Calculated properties

DFT-HSE06 run on Ba2CaSnSeS3 (No. 6) (remark: doubtful: it includes the strain energy of another functional's geometry) finished: mixing enthalpy with respect to P2/m Ba2CaSnSe4 and P2/m Ba2CaSnS4 = 6.785 meV per atom